Calculated properties

| Compound | Case | Method | Remark | 0 K bond dissociation energy [eV] |
|---|---|---|---|---|
| Y + H dissociation channel of the isolated YH molecule | - | r2SCAN-D4//ωB97X-D3(BJ) | not checked against measurements; an atom's spin-orbit lowering may be too small | 2.50 |
| vapor-phase elimination of atomic H from FeH2(CO) to give FeH(CO) | - | r2SCAN-D4//ωB97X-D3(BJ) | not checked against measurements; a ground state's spin is unsure | 1.59 |
| gas-phase dissociation AlMeBr2 → AlMeBr + Br | - | B2GP-PLYP-D3(BJ)//ωB97X-D3(BJ) | not checked against measurements | 4.33 |
| gas-phase dissociation MoO2Cl(NEt2) → MoO2(NEt2) + Cl | - | B2GP-PLYP-D3(BJ)//ωB97X-D3(BJ) | not checked against measurements | 4.53 |
| gas-phase dissociation Si(nPr)Cl3 → Si(nPr)Cl2 + Cl | - | r2SCAN-D4//ωB97X-D3(BJ) | not checked against measurements | 4.68 |
| removal of CO from gaseous Rh(CO)4 to leave Rh(CO)3 | - | r2SCAN-D4//ωB97X-D3(BJ) | not checked against measurements | 1.19 |
| gas-phase dissociation NEtMe → CH3NCHCH3 + H | parent molecule: ethylmethylaminyl radical | CCSD(T)//ωB97X-D3(BJ) | not checked against measurements | 1.22 |
| vapor-phase elimination of atomic S from MoOS2 to give MoOS | - | ωB97M-V//ωB97X-D3(BJ) | not checked against measurements | 3.97 |